[DFT-LDA] Sn3Se4S2 (P-1) (remark: doubtful: it includes the strain energy of another functional's geometry): mixing enthalpy with respect to P-3m1 SnS2 and P-3m1 SnSe2 = 2.719 meV atom⁻¹